DFT-HSE06 predicts that B_Ga-Ga_As in zinc-blende AsGa (space group #216) (most favourable atomic arrangement for each defect charge) (remark: the spin is unsure; it may have changed its form; a charge isn't stable at this strain) has an ε(+1/0) − E_VBM at -2% (001) biaxial strain, lowest-energy orientation of -0.010 eV.